DFT results

| Crystal | System | Theory | Remark | Result |
|---|---|---|---|---|
| gallium zinc oxide (amorphous, 1 Ga per 1 Zn) | Ga atom (bonded to 5 O; to 4 O without the defect; 2.67 Å from the defect) at interstitial H (charge +1; as a hydroxyl; nearest metals Ga at 2.4 Å, Zn at 2.4 Å, Ga at 2.7 Å, Ga at 2.7 Å and Zn at 2.9 Å) | r2SCAN meta-GGA | such values missed their lab check; a learned potential made the glass; includes a lasting rearrangement of the glass | quadrupole coupling C_Q of ⁷¹Ga 20.1 MHz; field-gradient asymmetry η 0.86 |
| amorphous In-Ga-Zn oxide (In:Ga:Zn = 1:4:1) | Ga atom (bonded to 5 O; 3.66 Å from the defect) at interstitial H (charge +1; as a hydroxyl; nearest metals Zn at 2.4 Å, In at 2.7 Å, In at 2.8 Å, Zn at 2.9 Å and Ga at 3.2 Å) | r2SCAN meta-GGA | such values missed their lab check; a learned potential made the glass | quadrupole coupling C_Q of ⁷¹Ga 9.5 MHz; field-gradient asymmetry η 0.28 |
| amorphous Ga₂O₃ (a-Ga₂O₃) | Ga atom (bonded to 5 O; to 4 O without the defect; 2.63 Å from the defect) at interstitial H (charge -1; as H on metal; nearest metals Ga at 1.7 Å, Ga at 1.8 Å, Ga at 2.6 Å, Ga at 2.9 Å and Ga at 3.2 Å) | LAK on r2SCAN geometries | such values missed their lab check; a learned potential made the glass; usually not the lowest form at this charge | quadrupole coupling C_Q of ⁷¹Ga 13.1 MHz |
| amorphous In-Ga oxide (In:Ga = 1:5) | Ga atom (bonded to 5 O at 1.86 to 2.00 Å), defect-free, quenched sample 7 | HSE06 on r2SCAN geometries | such values missed their lab check; a learned potential made the glass; the sign means little, as η is near 1 | quadrupole coupling C_Q of ⁷¹Ga -16.0 MHz |
| indium gallium oxide (amorphous, 1 In per 2 Ga) | Ga atom (bonded to 6 O; 3.11 Å from the defect) at an O vacancy with one H 3.6 Å away (charge -1; as H on metal; the missing O was bonded to 1 In and 2 Ga; the metals nearest to the vacant site are In at 1.5 Å, Ga at 1.7 Å, In at 2.5 Å, Ga at 3.0 Å and Ga at 3.3 Å) | HSE06 on r2SCAN geometries | such values missed their lab check; a learned potential made the glass; metals trap two of the electrons, and in HSE06 such forms are almost never as stable as charge +1 | quadrupole coupling C_Q of ⁷¹Ga 19.3 MHz |
| indium gallium oxide (amorphous, 3 In per 1 Ga) | Ga atom (neighbours O at 1.87, 1.93, 1.96 and 1.96 Å; H at 1.73 Å; nearest metal Ga at 3.03 Å; 1.72 Å from the defect) at interstitial H (charge -1; as H on metal; nearest metals Ga at 1.7 Å, In at 2.3 Å, Ga at 2.9 Å, Ga at 3.2 Å and In at 3.3 Å) | r2SCAN meta-GGA | such values missed their lab check; a learned potential made the glass; usually not the lowest form at this charge | quadrupole coupling C_Q of ⁷¹Ga 25.0 MHz; field-gradient asymmetry η 0.24 |
| amorphous In-Ga oxide (In:Ga = 1:1) | Ga atom (bonded to 5 O; 3.93 Å from the defect) at an O vacancy holding two H (charge 0; as two H on metals; the missing O was bonded to 2 In and 1 Ga; nearest metals Ga at 1.7 Å, In at 2.2 Å, In at 2.2 Å, In at 3.6 Å and Ga at 3.7 Å) | HSE06 on r2SCAN geometries | such values missed their lab check; a learned potential made the glass | quadrupole coupling C_Q of ⁷¹Ga 20.7 MHz |
| indium gallium oxide (amorphous, 2 In per 1 Ga) | Ga atom (bonded to 5 O; 3.19 Å from the defect) at interstitial H (charge -1; as a hydroxyl; nearest metals In at 2.4 Å, In at 2.5 Å, In at 2.5 Å, In at 2.9 Å and Ga at 3.2 Å) | r2SCAN meta-GGA | such values missed their lab check; a learned potential made the glass; it may ionize in a larger cell; metals trap two of the electrons, and in HSE06 such forms are almost never as stable as charge +1; includes a lasting rearrangement of the glass | quadrupole coupling C_Q of ⁷¹Ga -13.4 MHz; field-gradient asymmetry η 0.81 |